Simulation summary

Task: estimate the ωB97X-D3(BJ) result for the gas-phase oxidative addition of CH₃CH₂I to RuCl₂(CO)₂ to form Ru(C₂H₅)Cl₂I(CO)₂ (remark: a species has a lower, rearranged form).
Answer: reaction entropy ΔSr (298 K, 1 bar) -191.1 J/(mol K) and ZPE contribution to the enthalpy of reaction 3.1 kJ/mol

Q: What does HSE06-D3(BJ) on r²SCAN+rVV10 geometries give for a bilayer of GaSe-type GaInS2 (S-In-Ga-S from the bottom) on HfSe2 in AbC BccB stacking (bottom-up stacking notation, uppercase anions, strained into a commensurate 1×1 cell) (remark: not checked against measurements)?
A: The potential step (top vacuum minus bottom vacuum) is 357.6 mV.